Computed values

RPBE on r2SCAN+rVV10 geometries predicts that Ti adatom on free-standing single-layer 1H-MoS$_2$ under 6% biaxial tensile strain, with one S vacancy in the top face and one in the bottom face as close as possible (remark: the same calculation in r2SCAN+rVV10 missed its lab check; the saddle is unconfirmed) has an energy of the transition state for crossing the sheet, with the free atom as zero of -3.81 eV and a saddle-point energy for permeation through the sheet, relative to an adatom on the pristine sheet of -1.13 eV.
RPBE on r2SCAN+rVV10 geometries gives lone Sb adatom on a suspended 1T-PtSe$_2$ sheet, one layer thick, with a single Pt vacancy (remark: the same calculation in r2SCAN+rVV10 missed its lab check; the highest hop lies on one face, not in the crossing) an energy of the transition state for crossing the sheet, with the free atom as zero of -0.57 eV and a saddle-point energy for permeation through the sheet, relative to an adatom on the pristine sheet of -0.15 eV.
RPBE on r2SCAN+rVV10 geometries predicts that Mo adatom on free-standing single-layer hexagonal BN with a four-atom vacancy (one N plus its three nearest neighbours) and 6 O-substituted rim atoms (remark: the same calculation in r2SCAN+rVV10 missed its lab check; the top is a crossing of two electronic states) has an energy of the transition state for crossing the sheet, with the free atom as zero of 1.48 eV and a saddle-point energy for permeation through the sheet, relative to an adatom on the pristine sheet of 1.36 eV.
RPBE on r2SCAN+rVV10 geometries gives single Nb atom on suspended graphene with a hexavacancy (one C6 ring missing) whose 6 rim atoms are each saturated with one H (remark: the same calculation in r2SCAN+rVV10 missed its lab check; the highest hop lies on one face, not in the crossing) an energy of the transition state for crossing the sheet, with the free atom as zero of -0.59 eV and a saddle-point energy for permeation through the sheet, relative to an adatom on the pristine sheet of 0.14 eV.
r2SCAN+rVV10 gives single hafnium atom on free-standing graphene with a divacancy whose 4 rim carbons each carry one H (remark: this method missed its lab check) an energy of the transition state for crossing the sheet, with the free atom as zero of -2.30 eV, an E$_f$ of the penetration transition state (μ_Hf = bulk Hf) of 4.39 eV and a saddle-point energy for permeation through the sheet, relative to an adatom on the pristine sheet of -0.66 eV.
HSE06+rVV10 on r2SCAN+rVV10 geometries gives one Ru atom on free-standing monolayer 1T-PtSe2 with two Se vacancies, one in each face and as close as they can be (remark: the same calculation in r2SCAN+rVV10 missed its lab check) an energy of the transition state for crossing the sheet, with the free atom as zero of -3.46 eV and a saddle-point energy for permeation through the sheet, relative to an adatom on the pristine sheet of -0.92 eV.
rev-vdW-DF2 on r2SCAN+rVV10 geometries gives one Fe atom on free-standing pristine monolayer 1H-WSe2 (remark: the same calculation in r2SCAN+rVV10 missed its lab check; the saddle is unconfirmed) an energy of the transition state for crossing the sheet, with the free atom as zero of -0.60 eV.
HSE06+rVV10 on r2SCAN+rVV10 geometries predicts that one hafnium atom on an unsupported, defect-free monolayer of InSe (remark: the same calculation in r2SCAN+rVV10 missed its lab check; the atom pulls one of the sheet's from its place) has an energy of the transition state for crossing the sheet, with the free atom as zero of -3.44 eV.
r2SCAN+rVV10 on rev-vdW-DF2 geometries gives one In atom on free-standing monolayer 1H-TaS2 with one Ta vacancy (remark: this method missed its lab check; the highest hop lies on one face, not in the crossing; noisy, as this method makes the sheet falsely magnetic) an energy of the transition state for crossing the sheet, with the free atom as zero of -2.84 eV and a saddle-point energy for permeation through the sheet, relative to an adatom on the pristine sheet of 0.20 eV.
r2SCAN+rVV10 gives isolated Na atom on substrate-free 1H-MoS$_2$ single layer with two side-by-side through-thickness S divacancies (remark: this method missed its lab check) an energy of the transition state for crossing the sheet, with the free atom as zero of 1.03 eV, an E$_f$ of the penetration transition state (μ_Na = bulk Na) of 2.16 eV and a saddle-point energy for permeation through the sheet, relative to an adatom on the pristine sheet of 2.52 eV.
rev-vdW-DF2 on r2SCAN+rVV10 geometries predicts that one Ta atom on free-standing monolayer 1H-MoS2 with two neighbouring S vacancies in the upper face (remark: the same calculation in r2SCAN+rVV10 missed its lab check) has an energy of the transition state for crossing the sheet, with the free atom as zero of -3.99 eV and a saddle-point energy for permeation through the sheet, relative to an adatom on the pristine sheet of -0.82 eV.
rev-vdW-DF2 on r2SCAN+rVV10 geometries predicts that one Rh atom on free-standing monolayer 1H-MoS2 with O in place of both S atoms of one column (remark: the same calculation in r2SCAN+rVV10 missed its lab check) has an energy of the transition state for crossing the sheet, with the free atom as zero of 0.20 eV and a saddle-point energy for permeation through the sheet, relative to an adatom on the pristine sheet of 3.49 eV.
r2SCAN+rVV10 predicts that Mg adatom on a free-standing 1T-HfSe$_2$ monolayer containing a single top-layer Se vacancy (remark: this method missed its lab check; may not be converged) has an energy of the transition state for crossing the sheet, with the free atom as zero of 1.00 eV, an E$_f$ of the penetration transition state (μ_Mg = bulk Mg) of 2.81 eV and a saddle-point energy for permeation through the sheet, relative to an adatom on the pristine sheet of 2.31 eV.
rev-vdW-DF2 on r2SCAN+rVV10 geometries gives single In atom on freestanding pristine monolayer 1T-SnS$_2$ (remark: the same calculation in r2SCAN+rVV10 missed its lab check; may not be converged) an energy of the transition state for crossing the sheet, with the free atom as zero of 0.83 eV.
RPBE on r2SCAN+rVV10 geometries predicts that one Pt adatom on unsupported monolayer 1H-MoS$_2$ with both S sites of one vertical column occupied by O (remark: the same calculation in r2SCAN+rVV10 missed its lab check) has an energy of the transition state for crossing the sheet, with the free atom as zero of 2.43 eV and a saddle-point energy for permeation through the sheet, relative to an adatom on the pristine sheet of 4.57 eV.
r2SCAN+rVV10 on rev-vdW-DF2 geometries predicts that one Cs atom on free-standing monolayer 1H-TaS2 with one S vacancy in the upper face (remark: this method missed its lab check; noisy, as this method makes the sheet falsely magnetic) has an energy of the transition state for crossing the sheet, with the free atom as zero of 5.16 eV and a saddle-point energy for permeation through the sheet, relative to an adatom on the pristine sheet of 8.88 eV.
r2SCAN+rVV10 predicts that single Bi atom on freestanding 1H-phase WS$_2$ monolayer with two S vacancies on opposite faces at nearest sites (remark: this method missed its lab check) has an energy of the transition state for crossing the sheet, with the free atom as zero of 3.07 eV, an E$_f$ of the penetration transition state (μ_Bi = bulk Bi) of 5.62 eV and a saddle-point energy for permeation through the sheet, relative to an adatom on the pristine sheet of 3.35 eV.
r2SCAN+rVV10 gives Mg adatom on a free-standing 1T-HfS$_2$ monolayer containing a single top-layer S vacancy (remark: this method missed its lab check; may not be converged) an energy of the transition state for crossing the sheet, with the free atom as zero of 1.44 eV, an E$_f$ of the penetration transition state (μ_Mg = bulk Mg) of 3.26 eV and a saddle-point energy for permeation through the sheet, relative to an adatom on the pristine sheet of 2.92 eV.
rev-vdW-DF2 on r2SCAN+rVV10 geometries gives one Ta atom on a free-standing octahedral (1T) PtSe$_2$ monolayer missing one Se atom from the upper face and a nearest Se atom from the lower face (remark: the same calculation in r2SCAN+rVV10 missed its lab check; may not be converged) an energy of the transition state for crossing the sheet, with the free atom as zero of -7.34 eV.
HSE06+rVV10 on r2SCAN+rVV10 geometries gives one Pd atom on free-standing monolayer 1T-PtSe2 with one Pt vacancy (remark: the same calculation in r2SCAN+rVV10 missed its lab check; may not be converged; the highest hop lies on one face, not in the crossing) an energy of the transition state for crossing the sheet, with the free atom as zero of -2.05 eV and a saddle-point energy for permeation through the sheet, relative to an adatom on the pristine sheet of 0.15 eV.
HSE06+rVV10 on r2SCAN+rVV10 geometries gives Nb adatom on a free-standing 1T-HfSe$_2$ monolayer containing a single top-layer Se vacancy (remark: the same calculation in r2SCAN+rVV10 missed its lab check; may not be converged) an energy of the transition state for crossing the sheet, with the free atom as zero of -2.38 eV.
RPBE on r2SCAN+rVV10 geometries predicts that a single Al adatom on free-standing pristine monolayer 1H-WSe$_2$ under 2% biaxial tensile strain (remark: the same calculation in r2SCAN+rVV10 missed its lab check; the saddle is unconfirmed) has an energy of the transition state for crossing the sheet, with the free atom as zero of 1.13 eV.
RPBE on r2SCAN+rVV10 geometries predicts that one Mo atom on free-standing monolayer 1T-PtSe2 with two Se vacancies, one in each face and as close as they can be (remark: the same calculation in r2SCAN+rVV10 missed its lab check; may not be converged) has an energy of the transition state for crossing the sheet, with the free atom as zero of -3.51 eV and a saddle-point energy for permeation through the sheet, relative to an adatom on the pristine sheet of -2.35 eV.
rev-vdW-DF2 on r2SCAN+rVV10 geometries predicts that atomic sulfur (one atom) on a freestanding monolayer h-BN nanosheet with a single N-site vacancy (the relaxed defect's two sides differ, and one is called the upper) (remark: r2SCAN+rVV10 missed the one such barrier measured; partly strain, at r2SCAN+rVV10's lattice constant) has an energy at the translocation transition state referenced to the gas-phase atom of -3.95 eV and an energy relative to an adatom on the pristine sheet (at the transition state for passing through) of -2.98 eV.
r2SCAN+rVV10 gives single Re atom on suspended graphene with a hexavacancy (one C6 ring missing) whose 6 rim atoms are each saturated with one F (remark: this method missed its lab check; a second code binds it more weakly) an energy of the transition state for crossing the sheet, with the free atom as zero of 0.30 eV.
rev-vdW-DF2 on r2SCAN+rVV10 geometries gives one Ta atom on a free-standing octahedral (1T) PtS$_2$ monolayer missing one S atom from the upper face and a nearest S atom from the lower face (remark: the same calculation in r2SCAN+rVV10 missed its lab check; may not be converged; the empty opening is metastable) an energy of the transition state for crossing the sheet, with the free atom as zero of -6.61 eV.
RPBE on r2SCAN+rVV10 geometries predicts that Ta adatom on a free-standing 1T-HfSe$_2$ monolayer containing a single top-layer Se vacancy (remark: the same calculation in r2SCAN+rVV10 missed its lab check; may not be converged) has an energy of the transition state for crossing the sheet, with the free atom as zero of -3.10 eV and a saddle-point energy for permeation through the sheet, relative to an adatom on the pristine sheet of 1.29 eV.
r2SCAN+rVV10 gives one Hf atom on a free-standing 1H-WS$_2$ sheet with an O impurity on one S site of the upper surface (remark: this method missed its lab check) an energy of the transition state for crossing the sheet, with the free atom as zero of -0.14 eV, an E$_f$ of the penetration transition state (μ_Hf = bulk Hf) of 6.54 eV and a saddle-point energy for permeation through the sheet, relative to an adatom on the pristine sheet of 2.03 eV.
r2SCAN+rVV10 predicts that one Ga atom on free-standing monolayer 1T-PtS2 with one S vacancy in the upper face (remark: this method missed its lab check; may not be converged) has an energy of the transition state for crossing the sheet, with the free atom as zero of -1.52 eV, an E$_f$ of the penetration transition state (μ_Ga = bulk Ga) of 1.51 eV and a saddle-point energy for permeation through the sheet, relative to an adatom on the pristine sheet of 0.28 eV.
RPBE on r2SCAN+rVV10 geometries predicts that one Ni adatom on free-standing monolayer h-BN with a four-atom hole (one N and its three neighbours) whose 6 rim atoms each carry one H (remark: the same calculation in r2SCAN+rVV10 missed its lab check) has an energy of the transition state for crossing the sheet, with the free atom as zero of 0.25 eV and a saddle-point energy for permeation through the sheet, relative to an adatom on the pristine sheet of 0.68 eV.
r2SCAN+rVV10 gives one Li atom on free-standing monolayer GaSe with one Se vacancy in the upper face (remark: this method missed its lab check) an energy of the transition state for crossing the sheet, with the free atom as zero of -1.04 eV, an E$_f$ of the penetration transition state (μ_Li = bulk Li) of 0.58 eV and a saddle-point energy for permeation through the sheet, relative to an adatom on the pristine sheet of -0.05 eV.
HSE06+rVV10 on r2SCAN+rVV10 geometries predicts that one Ag atom on unsupported monolayer 1H-MoS$_2$ with a 21.8° tilt boundary of pentagon-heptagon pairs, S-S bonded (remark: the same calculation in r2SCAN+rVV10 missed its lab check; the path didn't fully converge) has an energy of the transition state for crossing the sheet, with the free atom as zero of -0.46 eV and a saddle-point energy for permeation through the sheet, relative to an adatom on the pristine sheet of 0.27 eV.